DFT results

MoWOF8 (Cm)
functional: rVV10
remark: doubtful
CBM effective mass: 3.83 m_0

BaAgPO4 (I-4)
functional: r2SCAN+D3(BJ)
CBM effective mass: 0.56 m_0

ScGa4AlSb6 (P3m1)
functional: r2SCAN+rVV10+SOC
CBM effective mass: 0.48 m_0

CaMgSF2 (P4mm)
functional: PBEsol
CBM effective mass: 0.41 m_0